crystal; case; functional; remark; result
melt-quenched amorphous InGaZnO4 (quench rate 270 K/ps); O atom (neighbours Zn at 1.85 Å (which has 4 O), Zn at 1.92 Å (4 O), In at 2.08 Å (6 O)), defect-free, quenched sample 2, 1 eV broadening, energy scale calibrated to ZnO's measured peak; r2SCAN with a full core hole; "such values missed their lab check; a learned potential made the glass"; "O K-edge XANES onset energy at σ = 0.25 Mb 531.55 eV; centroid energy of the O K-edge absorption spectrum between 528 and 548 eV 538.74 eV; oxygen K-edge absorption peak energy (1st of 4 peaks) 533.2 eV; energy of the 2nd of 4 peaks in the O K-edge XANES 537.3 eV; O K-edge XAS peak energy E_peak (3rd of 4) 542.1 eV; O K-edge XAS peak position (4th of 4 peaks) 544.1 eV"
In-Ga-Zn oxide (amorphous, 1:1:2 metal atomic ratio); O atom (neighbours Zn at 1.95 Å (which has 5 O), Zn at 1.99 Å (4 O), In at 2.10 Å (5 O), Zn at 2.12 Å (4 O)), defect-free, quenched sample 3, 1 eV broadening, energy scale calibrated to ZnO's measured peak; r2SCAN with a full core hole; "such values missed their lab check; a learned potential made the glass"; "O K-edge XANES onset energy at σ = 0.25 Mb 532.00 eV; centroid energy of the O K-edge absorption spectrum between 528 and 548 eV 538.53 eV; oxygen K-edge absorption peak energy (1st of 3 peaks) 534.6 eV; energy of the 2nd of 3 peaks in the O K-edge XANES 539.3 eV; O K-edge XAS peak energy E_peak (3rd of 3) 545.7 eV"
amorphous In-Ga-Zn oxide (In:Ga:Zn = 1:3:6); O atom (neighbours Ga at 1.78 Å (which has 4 O), Ga at 1.80 Å (4 O), Zn at 2.16 Å (5 O)), defect-free, quenched sample 2, 1 eV broadening, energy scale calibrated to ZnO's measured peak; r2SCAN with half a core hole; "such values missed their lab check; a learned potential made the glass"; "O K-edge XANES onset energy at σ = 0.25 Mb 532.60 eV; centroid energy of the O K-edge absorption spectrum between 528 and 548 eV 539.56 eV; oxygen K-edge absorption peak energy (1st of 5 peaks) 534.4 eV; energy of the 2nd of 5 peaks in the O K-edge XANES 537.0 eV; O K-edge XAS peak energy E_peak (3rd of 5) 540.0 eV; O K-edge XAS peak position (4th of 5 peaks) 543.4 eV"
In-Ga-Zn oxide (amorphous, 3:1:2 metal atomic ratio); "O atom (of a hydroxyl; neighbours Zn at 2.07 Å (which has 4 O), In at 2.12 Å (5 O); H at 0.981 Å; 0.98 Å from the defect) at interstitial H (charge +1; as a hydroxyl; nearest metals Zn at 2.4 Å, In at 2.7 Å, In at 2.7 Å, In at 2.7 Å and Ga at 3.4 Å), 1 eV broadening, energy scale calibrated to ZnO's measured peak"; r2SCAN with a full core hole; "such values missed their lab check; a learned potential made the glass"; "O K-edge XANES onset energy at σ = 0.25 Mb 533.00 eV; centroid energy of the O K-edge absorption spectrum between 528 and 548 eV 539.23 eV; oxygen K-edge absorption peak energy (1st of 2 peaks) 538.2 eV; energy of the 2nd of 2 peaks in the O K-edge XANES 541.4 eV"
In-Ga-Zn oxide (amorphous, 1:1:4 metal atomic ratio); "O atom (neighbours Ga at 1.90 Å (which has 4 O), Zn at 1.94 Å (4 O), Zn at 1.98 Å (3 O), Zn at 2.06 Å (4 O); 3.45 Å from the defect) at an O vacancy (charge 0; the missing O was bonded to 4 Zn; nearest metals Zn at 1.5 Å, Zn at 1.8 Å, Zn at 1.9 Å, Zn at 2.8 Å and Zn at 3.3 Å), 1 eV broadening, energy scale calibrated to ZnO's measured peak"; LAK with a full core hole on r2SCAN geometries; "such values missed their lab check; a learned potential made the glass"; "O K-edge XANES onset energy at σ = 0.25 Mb 532.33 eV; centroid energy of the O K-edge absorption spectrum between 528 and 548 eV 538.62 eV; O K-edge absorption peak energy (single peak) 537.2 eV"
In-Ga-Zn oxide (amorphous, 4:2:3 metal atomic ratio); O atom (neighbours Ga at 1.84 Å (which has 4 O), Ga at 1.84 Å (4 O), Zn at 1.99 Å (4 O)), defect-free, quenched sample 3, 1 eV broadening, energy scale calibrated to ZnO's measured peak; r2SCAN with a full core hole; "such values missed their lab check; a learned potential made the glass"; "O K-edge XANES onset energy at σ = 0.25 Mb 532.76 eV; centroid energy of the O K-edge absorption spectrum between 528 and 548 eV 538.63 eV; oxygen K-edge absorption peak energy (1st of 2 peaks) 536.1 eV; energy of the 2nd of 2 peaks in the O K-edge XANES 543.5 eV"
In-Ga-Zn oxide (amorphous, 5:1:6 metal atomic ratio); "O atom (of a hydroxyl; neighbours Zn at 2.09 Å (which has 4 O), In at 2.32 Å (6 O), In at 2.39 Å (5 O); H at 0.968 Å; 0.97 Å from the defect) at interstitial H (charge +1; as a hydroxyl; nearest metals Zn at 2.6 Å, In at 2.7 Å, In at 2.7 Å, In at 2.9 Å and Zn at 2.9 Å), 1 eV broadening, energy scale calibrated to ZnO's measured peak"; r2SCAN with a full core hole; "such values missed their lab check; a learned potential made the glass"; "O K-edge XANES onset energy at σ = 0.25 Mb 532.71 eV; centroid energy of the O K-edge absorption spectrum between 528 and 548 eV 538.97 eV; oxygen K-edge absorption peak energy (1st of 3 peaks) 534.5 eV; energy of the 2nd of 3 peaks in the O K-edge XANES 538.4 eV; O K-edge XAS peak energy E_peak (3rd of 3) 540.8 eV"
In-Ga-Zn oxide (amorphous, 2:1:1 metal atomic ratio); O atom (neighbours Zn at 1.98 Å (which has 4 O), In at 2.06 Å (5 O), In at 2.09 Å (6 O)), defect-free, quenched sample 2, 1 eV broadening, energy scale calibrated to ZnO's measured peak; r2SCAN with half a core hole; "such values missed their lab check; a learned potential made the glass"; "O K-edge XANES onset energy at σ = 0.25 Mb 531.32 eV; centroid energy of the O K-edge absorption spectrum between 528 and 548 eV 538.18 eV; oxygen K-edge absorption peak energy (1st of 4 peaks) 533.6 eV; energy of the 2nd of 4 peaks in the O K-edge XANES 535.1 eV; O K-edge XAS peak energy E_peak (3rd of 4) 537.5 eV; O K-edge XAS peak position (4th of 4 peaks) 542.7 eV"
a-In-Ga-O (cation ratio In:Ga = 3:1); O atom (neighbours Ga at 1.87 Å (which has 4 O), Ga at 2.05 Å (5 O), In at 2.10 Å (5 O)), defect-free, quenched sample 2, 1 eV broadening, energy scale calibrated to ZnO's measured peak; r2SCAN with half a core hole; "such values missed their lab check; a learned potential made the glass"; "O K-edge XANES onset energy at σ = 0.25 Mb 532.19 eV; centroid energy of the O K-edge absorption spectrum between 528 and 548 eV 538.74 eV; oxygen K-edge absorption peak energy (1st of 3 peaks) 535.1 eV; energy of the 2nd of 3 peaks in the O K-edge XANES 538.6 eV; O K-edge XAS peak energy E_peak (3rd of 3) 543.7 eV"
a-In-Ga-O (cation ratio In:Ga = 1:1); "O atom (of a hydroxyl; neighbours In at 2.18 Å (which has 6 O), In at 2.22 Å (6 O), In at 2.38 Å (7 O); H at 0.980 Å; 0.98 Å from the defect) at interstitial H (charge +1; as a hydroxyl; nearest metals In at 2.6 Å, In at 2.7 Å, In at 2.7 Å, In at 3.0 Å and Ga at 3.0 Å), 1 eV broadening, energy scale calibrated to ZnO's measured peak"; LAK with a full core hole on r2SCAN geometries; "such values missed their lab check; a learned potential made the glass; includes a lasting rearrangement of the glass"; "O K-edge XANES onset energy at σ = 0.25 Mb 533.66 eV; centroid energy of the O K-edge absorption spectrum between 528 and 548 eV 539.03 eV; oxygen K-edge absorption peak energy (1st of 2 peaks) 536.0 eV; energy of the 2nd of 2 peaks in the O K-edge XANES 539.5 eV"
In-Ga-Zn oxide (amorphous, 5:1:3 metal atomic ratio); O atom (neighbours Ga at 1.83 Å (which has 4 O), Zn at 1.92 Å (4 O), In at 2.12 Å (5 O)), defect-free, quenched sample 2, 1 eV broadening, energy scale calibrated to ZnO's measured peak; LAK with a full core hole on r2SCAN geometries; "such values missed their lab check; a learned potential made the glass"; "O K-edge XANES onset energy at σ = 0.25 Mb 531.92 eV; centroid energy of the O K-edge absorption spectrum between 528 and 548 eV 538.66 eV; oxygen K-edge absorption peak energy (1st of 3 peaks) 535.9 eV; energy of the 2nd of 3 peaks in the O K-edge XANES 538.4 eV; O K-edge XAS peak energy E_peak (3rd of 3) 545.6 eV"
In-Ga-Zn oxide (amorphous, 4:1:1 metal atomic ratio); "O atom (neighbours Ga at 1.85 Å (which has 4 O), In at 2.16 Å (6 O), In at 2.16 Å (5 O); 2.09 Å from the defect) at an O vacancy (charge +2; the missing O was bonded to 2 In and 1 Ga; nearest metals In at 2.1 Å, In at 2.2 Å, Ga at 2.2 Å, In at 3.2 Å and In at 3.9 Å), 1 eV broadening, energy scale calibrated to ZnO's measured peak"; LAK with a full core hole on r2SCAN geometries; "such values missed their lab check; a learned potential made the glass"; "O K-edge XANES onset energy at σ = 0.25 Mb 531.80 eV; centroid energy of the O K-edge absorption spectrum between 528 and 548 eV 538.11 eV; oxygen K-edge absorption peak energy (1st of 5 peaks) 533.5 eV; energy of the 2nd of 5 peaks in the O K-edge XANES 536.0 eV; O K-edge XAS peak energy E_peak (3rd of 5) 538.2 eV; O K-edge XAS peak position (4th of 5 peaks) 543.2 eV"
In-Ga-Zn oxide (amorphous, 1:2:1 metal atomic ratio); "O atom (neighbours Ga at 1.83 Å (which has 4 O), Zn at 1.95 Å (4 O), In at 2.21 Å (6 O), Zn at 2.26 Å (4 O); 2.95 Å from the defect) at an O vacancy (charge 0; the missing O was bonded to 1 In, 1 Ga and 1 Zn; nearest metals Ga at 1.6 Å, Zn at 1.8 Å, In at 2.0 Å, Zn at 3.4 Å and Ga at 3.5 Å), 1 eV broadening, energy scale calibrated to ZnO's measured peak"; r2SCAN with half a core hole; "such values missed their lab check; a learned potential made the glass"; "O K-edge XANES onset energy at σ = 0.25 Mb 532.02 eV; centroid energy of the O K-edge absorption spectrum between 528 and 548 eV 538.97 eV; oxygen K-edge absorption peak energy (1st of 3 peaks) 534.9 eV; energy of the 2nd of 3 peaks in the O K-edge XANES 539.4 eV; O K-edge XAS peak energy E_peak (3rd of 3) 545.2 eV"
amorphous In-Zn oxide (In:Zn = 1:1); O atom (neighbours Zn at 2.01 Å (which has 4 O), In at 2.12 Å (5 O), In at 2.24 Å (5 O)), defect-free, quenched sample 1, 1 eV broadening, energy scale calibrated to ZnO's measured peak; LAK with a full core hole on r2SCAN geometries; "such values missed their lab check; a learned potential made the glass"; "O K-edge XANES onset energy at σ = 0.25 Mb 531.00 eV; centroid energy of the O K-edge absorption spectrum between 528 and 548 eV 538.21 eV; oxygen K-edge absorption peak energy (1st of 2 peaks) 532.5 eV; energy of the 2nd of 2 peaks in the O K-edge XANES 537.8 eV"
amorphous In-Ga-Zn oxide (In:Ga:Zn = 10:1:1); O atom (neighbours Zn at 1.97 Å (which has 4 O), In at 2.09 Å (5 O), In at 2.20 Å (6 O), In at 2.20 Å (6 O)), defect-free, quenched sample 2, 1 eV broadening, energy scale calibrated to ZnO's measured peak; r2SCAN with half a core hole; "such values missed their lab check; a learned potential made the glass"; "O K-edge XANES onset energy at σ = 0.25 Mb 531.96 eV; centroid energy of the O K-edge absorption spectrum between 528 and 548 eV 538.64 eV; oxygen K-edge absorption peak energy (1st of 2 peaks) 534.1 eV; energy of the 2nd of 2 peaks in the O K-edge XANES 539.2 eV"
In-Ga-Zn oxide (amorphous, 3:1:1 metal atomic ratio); "O atom (neighbours Ga at 1.88 Å (which has 4 O), In at 2.10 Å (4 O), In at 2.12 Å (5 O); 2.56 Å from the defect) at an O vacancy (charge +2; the missing O was bonded to 3 In; nearest metals In at 2.6 Å, In at 2.6 Å, In at 2.7 Å, In at 3.1 Å and In at 3.5 Å), 1 eV broadening, energy scale calibrated to ZnO's measured peak"; r2SCAN with half a core hole; "such values missed their lab check; a learned potential made the glass"; "O K-edge XANES onset energy at σ = 0.25 Mb 531.52 eV; centroid energy of the O K-edge absorption spectrum between 528 and 548 eV 538.47 eV; oxygen K-edge absorption peak energy (1st of 3 peaks) 534.4 eV; energy of the 2nd of 3 peaks in the O K-edge XANES 539.7 eV; O K-edge XAS peak energy E_peak (3rd of 3) 541.9 eV"
In2O3 with an amorphous structure; "O atom (neighbours In at 2.04 Å (which has 4 O), In at 2.08 Å (6 O), In at 2.15 Å (5 O); 2.31 Å from the defect) at an O vacancy (charge 0; the missing O was bonded to 4 In; nearest metals In at 1.8 Å, In at 2.0 Å, In at 2.6 Å, In at 3.0 Å and In at 3.7 Å), 1 eV broadening, energy scale calibrated to ZnO's measured peak"; r2SCAN with a full core hole; "such values missed their lab check; a learned potential made the glass; it may ionize in a larger cell"; "O K-edge XANES onset energy at σ = 0.25 Mb 530.98 eV; centroid energy of the O K-edge absorption spectrum between 528 and 548 eV 538.23 eV; oxygen K-edge absorption peak energy (1st of 4 peaks) 532.7 eV; energy of the 2nd of 4 peaks in the O K-edge XANES 534.4 eV; O K-edge XAS peak energy E_peak (3rd of 4) 537.3 eV; O K-edge XAS peak position (4th of 4 peaks) 539.8 eV"
Ga2O3 with an amorphous structure; "O atom (of a hydroxyl; neighbours Ga at 1.87 Å (which has 4 O), Ga at 1.95 Å (5 O); H at 1.002 Å; 1.0 Å from the defect) at interstitial H (charge +1; as a hydroxyl; nearest metals Ga at 2.4 Å, Ga at 2.4 Å, Ga at 2.7 Å, Ga at 2.7 Å and Ga at 2.7 Å), 1 eV broadening, energy scale calibrated to ZnO's measured peak"; LAK with a full core hole on r2SCAN geometries; "such values missed their lab check; a learned potential made the glass"; "O K-edge XANES onset energy at σ = 0.25 Mb 534.08 eV; centroid energy of the O K-edge absorption spectrum between 528 and 548 eV 539.84 eV; oxygen K-edge absorption peak energy (1st of 3 peaks) 537.5 eV; energy of the 2nd of 3 peaks in the O K-edge XANES 540.0 eV; O K-edge XAS peak energy E_peak (3rd of 3) 544.7 eV"
amorphous In-Ga-Zn oxide (In:Ga:Zn = 2:2:1); O atom (neighbours In at 2.02 Å (which has 5 O), In at 2.06 Å (5 O), In at 2.32 Å (6 O)), defect-free, quenched sample 3, 1 eV broadening, energy scale calibrated to ZnO's measured peak; r2SCAN with half a core hole; "such values missed their lab check; a learned potential made the glass"; "O K-edge XANES onset energy at σ = 0.25 Mb 530.79 eV; centroid energy of the O K-edge absorption spectrum between 528 and 548 eV 538.14 eV; oxygen K-edge absorption peak energy (1st of 2 peaks) 532.6 eV; energy of the 2nd of 2 peaks in the O K-edge XANES 536.6 eV"